First-principles data

Formula & Symmetry & Theory & Shear modulus [GPa] & Young's modulus [GPa] \\
\hline
cubic Nb₆InSi & F4₁32, No. 210 & r²SCAN & 55 & 149 \\
tetragonal TiPt₈ & I4/mmm, No. 139 & r²SCAN & 91 & 245 \\